Simulation summary

* diamond cubic Si (Fd-3m), interstitial Zr, charge 0, spin 1, about C3v symmetry, nucleus: Si with 4 Si at 2.33 to 2.49 Å and 1 Zr at 2.82 Å, 2.82 Å from the atom with the most spin, mean of 3 alike: HSE (remark: the ground state is unsure; not fully relaxed) spin-up minus spin-down electron count in the atom's Voronoi cell 0.071 electrons, p-projected spin magnetization within the atom's PAW sphere 0.013 electrons, d-orbital spin population in the atom's PAW sphere 0.003 electrons